Simulation summary

Compound; Space group; Case; Theory; Remark; Result
RuTa2Si (001) surface; P42/n, no. 86; -; r2SCAN; -; surface energy σ 2.62 J/m^2
AlBe3Ni8Si4 (12-32) surface; R3, no. 146; ISPIN = 1; r2SCAN; -; surface energy σ 2.11 J/m^2
Ta3C; P6322, no. 182; -; r2SCAN; -; "ρ_calc 15.20 g/cm³; decomposition energy ΔEd (compound minus competing phases) 142 meV atom⁻¹; cohesive energy per atom 8.25 eV per atom; N(EF) 0.54 per eV per atom"
Bi2Sb2Se3; R-3m, no. 166; -; r²SCAN with spin-orbit coupling; -; signed inversion gap at the r2SCAN level (positive if normal, negative if inverted) -1.20 eV
Mo2Sb3P2; P-1, no. 2; -; r²SCAN+rVV10; -; volume 21.5 Å^3/atom
Ti4YN5; R-3m, no. 166; -; r2SCAN; -; volume 10.3 Å^3/atom
TiNiSiO5; Cc, no. 9; -; r²SCAN+U; the magnetic order is undecided; total magnetic moment per atom 0.00 Bohr magnetons per atom
VHf4O8; Pmmn, no. 59; -; r2SCAN; -; volume 12.2 Å^3/atom
Ti3WO8; Pm; -; r²SCAN+U; -; "G 91 GPa; tensile modulus 237 GPa"
Sn4CuFe3Sc4; Pm, no. 6; double counting: fixed, bands: r2scan, kelvin: 600; r²SCAN+DMFT at 600 K with a fixed double counting; -; minimum of the magnetic-ion character at the VBM and at the CBM (DMFT, 0 if gapless or if the gap is set by a wide band) 0.00 %
CuCo4C4; R3m, no. 160; -; r2SCAN; the magnetic order is undecided; total magnetic moment per atom 0.79 Bohr magnetons per atom
WZn2O4; P4122, no. 91; -; r²SCAN+U; -; total magnetic moment per atom 0.00 Bohr magnetons per atom